Computed values

[SG4] TaRuN2 (space group P321): V/N = 10.9 A^3/atom